Calculated properties

compound; system; functional; remark; mixing energy relative to isostructural WSTe and MoSTe sheets [meV per atom]
Mo3WS4Te4; sheet; DFT (PBEsol); doubtful: it includes the strain energy of another functional's geometry; -1.944
MoW₂S₃Te₃; two-dimensional structure; LDA (VWN); doubtful: it includes the strain energy of another functional's geometry; -2.326